Computed values

## protonolysis reaction RuO(OH)F3(g) + H2O(g) → RuO(OH)2F2(g) + HF(g)
ωB97X-D3(BJ) results
reaction entropy at 298 K and 1 bar: -20.1 J/(mol K)
zero-point contribution to the reaction enthalpy: 1.0 kJ/mol

## atomic I adsorbed on Ni-terminated δ-Ni2Si(100) (axes b < a < c) precovered with 22.9 Ni per nm², 1.05 nm² cell
rev-vdW-DF2 results
remark: this method missed its lab check on clean surfaces
adsorption energy (negative if bound): -3.31 eV
change in adsorption energy from the clean surface (positive if weaker): -0.19 eV

## a-InGaZnO (In:Ga:Zn = 5:1:3), O atom (bonded to 3 In; 2.70 Å from the defect) at an O vacancy holding two H (charge 0; as two H on metals; the missing O was bonded to 2 In and 2 Zn; nearest metals In at 2.1 Å, Zn at 2.3 Å, In at 2.4 Å, Zn at 2.6 Å and Zn at 3.7 Å)
r2SCAN results
remark: such values missed their lab check; a learned potential made the glass
quadrupole coupling C_Q of ¹⁷O: 4.92 MHz
field-gradient asymmetry η: 0.31

## h-BN (space group P63/mmc), N on B's site next to N on B's site, at the measured lattice, charge 0, atom: B with 3 N at 1.44 to 1.49 Å, 2.5 Å from the defect
PBEsol ΔSCF on r²SCAN geometries results
remark: such values missed their lab check, which had only other elements
core-level B 1s binding-energy shift (relative to the perfect crystal): 0.33 eV

## initially clean NiSi(010) (Pnma setting, b the shortest axis) after adsorption of 7.1 N/nm², removal of one surface atom as Ni(g), 1.13 nm² cell
r²SCAN+rVV10 results
remark: not checked against measurements; a rebuilt layer, which a real surface needn't reach; an upper bound; the starting surface has a lower form
removal energy (at the easiest site found, with any ligands taken from the surface): 6.56 eV

## AlAs, vacancy–C defect pair (v_As–C_As), charge 0, Cs symmetry, local vibrational mode: the 2nd highest of 11 found about its light atoms
r2SCAN results
remark: the defect has a further local mode, which wasn't calculated
isotope shift of the harmonic wavenumber (¹³C in place of ¹²C at the defect's C): -19.7 cm-1

## a-In-Ga-O (cation ratio In:Ga = 1:2), O atom (bonded to 1 In and 2 Ga at 1.80 to 2.39 Å), defect-free, quenched sample 6
HSE06 on r²SCAN geometries results
remark: such values missed their lab check; a learned potential made the glass
quadrupole coupling C_Q of ¹⁷O: 5.19 MHz

## a-Ga-Zn-O (cation ratio Ga:Zn = 1:1), Zn atom (neighbours O at 1.94, 1.94, 1.96 and 2.06 Å; nearest metal Ga at 2.91 Å; 4.58 Å from the defect) at an O vacancy holding one H (charge 0; as H on metal; the missing O was bonded to 1 Ga and 3 Zn; nearest metals Zn at 1.9 Å, Zn at 2.1 Å, Ga at 2.1 Å, Zn at 3.0 Å and Ga at 3.3 Å)
r2SCAN results
remark: a learned potential made the glass; the structure isn't a minimum in HSE06; it may ionize in a larger cell; this form is never the stable one in HSE06
net s spin on the atom (in its PAW sphere): 0.008 electrons
net p spin on the atom (in its PAW sphere): 0.002 electrons
net d spin on the atom (in its PAW sphere): 0.001 electrons

## Ag dopant at the coincident-lattice interphase boundary between Ru(0001) and body-centred cubic Ta(110), one solute atom per 0.76 nm², matched at 6:5 surface cells, rotated by 19.5°, Ta strained by 0.2% and -1.8%
r2SCAN results
remark: this method missed its lab check; an idealized interface, with no sites tried inside the Ta; the conductor would break within itself first
Rice-Wang change in the work of separation per solute atom (negative if embrittling) (solute on the Ta fracture surface): -1.75 eV
change in the work of separation per area (solute on the Ta fracture surface): -0.37 J/m²

## non-polar orthorhombic (Pbcn) HfO2 with Sc on 12.5% of the cation sites and W on 6.25% of the cation sites, stress-free, one quasi-random Hf26Sc4W2O64 cell
HSE06 on r²SCAN+rVV10 geometries results
remark: not checked against measurements
energy relative to the polar Pca21 phase: -36.3 meV per formula unit

## N_O near the SiO2/Al0.25Ga0.75N polar-face interfaces, 1.3 Å into the amorphous SiO2 from interface 1, the metal face, (0001), of Al0.25Ga0.75N against SiO2, at a site bonded to 1 Ga + 2 Si
HSE06 results
remark: one site in one model; this method missed its lab check
transition level above valence band of amorphous SiO2 (0/-1): 2.64 eV
transition level below conduction band of amorphous SiO2 (0/-1): 4.83 eV

## fluorinated monoclinic HfO2(001) surface with 7.6 bridging F atoms per nm², N atom (bonded to 3 F, and to Hf of the surface) of intact adsorbed NF3, coverage 0.95 per nm²
HSE06 ΔSCF on r²SCAN+rVV10 geometries results
remark: its lab check passed, but had no case like this; one of several forms of this termination; the surface is metastable, as it has a lower form; at best metastable, as a reacted form is lower; less sure, as electrons probably drifted into a level that the hole pulls down
core-level N 1s binding energy (from the vacuum level of the adsorbate-free surface, calibrated to one measured line): 414.10 eV

## cubic diamond (C), B–Al defect pair (B_C–Al_C), charge -1, C3v symmetry, atom: the defect's B, with 3 C and 1 Al as neighbours
PBEsol at r²SCAN's lattice results
single-atom (Einstein) wavenumber (stiffest axis, with all other atoms held): 1028 cm-1

## a-Ga-Zn-O (cation ratio Ga:Zn = 5:1), Ga atom (bonded to 5 O; 3.88 Å from the defect) at interstitial H (charge -1; as H on metal; nearest metals Ga at 1.6 Å, Ga at 1.6 Å, Ga at 2.9 Å, Ga at 3.0 Å and Ga at 3.3 Å)
r2SCAN results
remark: such values missed their lab check; a learned potential made the glass; usually not the lowest form at this charge
quadrupole coupling C_Q of ⁷¹Ga: -15.3 MHz
field-gradient asymmetry η: 0.76

## am-Ga2O3, Ga atom (neighbours O at 1.89, 1.92, 1.93 and 2.17 Å; H at 1.59 Å; nearest metal Ga at 2.93 Å; 1.59 Å from the defect) at an O vacancy holding one H (charge -1; as H on metal; the missing O was bonded to 3 Ga; nearest metals Ga at 1.4 Å, Ga at 1.5 Å, Ga at 2.6 Å, Ga at 2.8 Å and Ga at 3.4 Å)
r²SCAN ΔSCF results
remark: not checked against measurements; a learned potential made the glass; the structure isn't a minimum in HSE06; metals trap two of the electrons; without the cell's charged background, about 0.2 eV higher per unit of positive charge
core-level Ga 2p binding-energy shift (relative to its element's mean in the defect-free film): -0.25 eV

## AuAl2 (space group Fm-3m), W migration by the vacancy mechanism, on Al's site, paired with a vacancy of Al
optB86b-vdW on r²SCAN geometries results
remark: the same calculation in r2SCAN missed its lab check
activation energy of diffusion at a fixed vacancy concentration: 1.24 eV

## a-InGaZnO (In:Ga:Zn = 1:3:2), O atom (bonded to 2 Ga and 1 Zn; to 1 In, 2 Ga and 1 Zn without the defect; 3.66 Å from the defect) at an O vacancy holding one H (charge -1; as H on metal; the missing O was bonded to 2 In, 1 Ga and 1 Zn; nearest metals Ga at 2.1 Å, In at 2.2 Å, Zn at 2.2 Å, In at 2.4 Å and Zn at 3.2 Å)
HSE06 on r²SCAN geometries results
remark: such values missed their lab check; a learned potential made the glass; it may ionize in a larger cell; metals trap two of the electrons, and in HSE06 such forms are almost never as stable as charge +1
quadrupole coupling C_Q of ¹⁷O: 4.63 MHz

## antipolar orthorhombic (Pbca) ZrO2 with uncompensated vacancies on 1.56% of the O sites, clamped to the polar phase's (001) plane at 0% biaxial strain, in its own lowest orientation, Zr32O63 cell
r2SCAN results
remark: not checked against measurements
calculated band gap (counting any defect levels): 1.65 eV

## anatase TiO2:Lu,F (1 Lu replacing Ti, 1 F replacing O, 16-formula-unit cell), lowest arrangement found, stress-free, space group Pm, the ideal anatase cell's axes a ≤ b
PBEsol on r²SCAN+rVV10 geometries results
remark: this method missed its lab check
optical permittivity along a: 6.32
optical permittivity along b: 6.53
optical permittivity along c: 5.94

## capacitor at V = 0 (film: wurtzite Al0.67Sc0.33N (0001), both electrodes: TiN (111) with Ti termination), 8 cation planes thick, ordered alloy with zigzag chains of the rarer cation, rock-salt TiN strained to fit the film, single domain, with Mg in place of all the outermost cations at its top interface, polarized toward the top interface, planes counted from the interface that the polarization points away from
r²SCAN+rVV10 results
remark: not checked against measurements; the electrode is strained by up to 5.6%; an interface reacted
mean cation Bader charge in cation plane 7: 1.25 e
mean cation Bader charge in cation plane 8: 1.43 e

## a single Pd adatom at a close-packed step of Ni(100)
transition-state theory on RPBE results
remark: the same calculation in r2SCAN+rVV10 missed its lab check on barriers
rate per path of hopping on the terrace (25 °C): 42 s⁻¹
rate per path of hopping on the terrace (100 °C): 6200 s⁻¹
rate per path of hopping on the terrace (250 °C): 1.9e+06 s⁻¹
rate per path of hopping on the terrace (400 °C): 4.4e+07 s⁻¹

## dissociation of Ru(cyclo[CCHCHCHCH])* into Ru* and cyclo[CCHCHCHCH]* on the Al/Ru-terminated RuAl(110) surface
r²SCAN+rVV10//rev-vdW-DF2 results
remark: this method puts whole depositions too far uphill; an adsorbate's ring lies on the surface, and has nearly left its metal; the slab's lower magnetic state isn't used
reaction energy (each species adsorbed separately): 0.90 eV

## MgZnSe2 (space group P-4m2), Si on Se's site, an ordered alloy
HSE06 results
remark: the host's gap may be too narrow
transition level above valence band (+2/0): 1.10 eV
transition level below conduction band (+2/0): 1.84 eV
transition level above valence band (0/-1): 1.81 eV
transition level below conduction band (0/-1): 1.14 eV

## reaction Zr(MeCp)2* → Zr(cyclo[C(CH3)CHCCHCH])(MeCp)* + H* on Al-terminated D023-ZrAl3(110)
harmonic transition-state theory on rev-vdW-DF2 results
remark: this method missed its lab check on barriers; the barrier may be too low, as DFT didn't follow the whole path
log10 of the forward rate constant in s⁻¹ (200 °C): 7.0
log10 of the forward rate constant in s⁻¹ (300 °C): 8.1
log10 of the forward rate constant in s⁻¹ (400 °C): 8.9

## monoclinic ZrO2, N–Cl defect pair (N_O–Cl_O), charge +1, spin 1/2, on the O site with 3 Zr at a mean 2.09 Å and the O site with 3 Zr at a mean 2.09 Å, about C1 symmetry, nucleus: N with 3 Zr at 2.16 to 2.23 Å, part of the defect and with the most spin
HSE06 results
remark: this charge is never the stable one
net p spin on the atom (in its PAW sphere): 0.522 electrons

## α-cristobalite SiO2(101) surface with 4.9 single silanol groups per nm², band of the antisymmetric deformation of CH3 bonded to Si (6 modes per cell) at the reacting site before the step O-SiMe3* + AlMe2(OiPr) → O-AlMe(OiPr)* + SiMe4 (earlier: SiMe3(NMe2) binds at O-H and loses NMe2 as HNMe2), 1.6 nm² cell
PBEsol results
remark: not checked against measurements
infrared intensity (per cell, field normal to the surface): 11 km/mol

## FeAl (space group Pm-3m), in tension along [111], other stresses relaxed
RPBE results
remark: past the first instability in r2SCAN
true tensile stress (at 32.5% tensile strain): 25.3 GPa

## a free-standing (110) film of 6 cation layers cut from tetragonal (P42/nmc) Hf0.5Zr0.5O2, indexed on a 3.6 × 3.6 × 5.2 Å cell, Hf and Zr in alternate planes, with 1 × (3 O replaced by 2 N) on each face per 26 Å² cell
r²SCAN+rVV10 results
remark: not checked against measurements; it may have no barrier to the lower form; only metastable; the k-mesh can miss a band edge
ionisation energy (face with the lower vacuum level): 5.24 eV
electron affinity (face with the higher vacuum level): 4.33 eV
electron affinity (face with the lower vacuum level): 2.69 eV
calculated band gap (counting any surface states): 2.55 eV

## HCl on the Al/Cu-terminated η2-CuAl(001) surface, with a the longest and b the shortest cell axis
r²SCAN+rVV10//rev-vdW-DF2 results
remark: the same calculation in rev-vdW-DF2 missed its lab check on binding energies
harmonic free energy of adsorption at 10 Pa (200 °C): 0.63 eV
harmonic free energy of adsorption at 10 Pa (300 °C): 0.83 eV
harmonic free energy of adsorption at 10 Pa (400 °C): 1.03 eV

## a-In-Ga-O (cation ratio In:Ga = 1:5), O atom (bonded to 3 In and 1 Ga at 1.88 to 2.44 Å), defect-free, quenched sample 7
HSE06 on r²SCAN geometries results
remark: such values missed their lab check; a learned potential made the glass
quadrupole coupling C_Q of ¹⁷O: 3.24 MHz

## ZnO (space group P63mc), wurtzite structure, under a constant hydrostatic pressure of 8 GPa, in tension along [0001], other stresses relaxed, stress and strain counted from the hydrostatic state
r2SCAN results
remark: not checked against measurements
ideal tensile strength (first peak of the true stress): 42.1 GPa
engineering tensile strain at the peak stress: 22.5 %

## a-Ga-Zn-O (cation ratio Ga:Zn = 1:5), O atom (bonded to 4 Zn; 2.80 Å from the defect) at interstitial H (charge +1; as a hydroxyl; nearest metals Zn at 2.4 Å, Zn at 2.4 Å, Zn at 2.5 Å, Zn at 2.6 Å and Zn at 2.8 Å)
HSE06 on r²SCAN geometries results
remark: such values missed their lab check; a learned potential made the glass; includes a lasting rearrangement of the glass
quadrupole coupling C_Q of ¹⁷O: 2.21 MHz